First-principles data

With PBE0-D3(BJ)//ωB97X-D3(BJ), we obtain for the gas-phase dissociative electron attachment e⁻ + GaH2(AsH3) → GaH(AsH3) + H⁻ (remark: not checked against measurements) a 0 K thermochemical limit for the reaction of 1.26 eV.
Calculations on a C atom (in C5H13O2Si; bonded to 3 H and C) of the adsorbed product of the step O-H* + Si(nPr)(OMe)3 → O-Si(nPr)(OMe)2* + MeOH on amorphous SiO2 with a surface OH density of 4.1 nm⁻² (0.69 nm⁻² coverage) with r²SCAN+rVV10 (remark: one small patch, and a learned potential made the glass; the surface is metastable, as it has a lower form; the product may have lower forms) yield a bond distance R(C–H) of 1.09 Å, a C–C bond length of 1.52 Å and a vertical distance above the highest heavy atom of the adsorbate-free surface of 3.7 Å.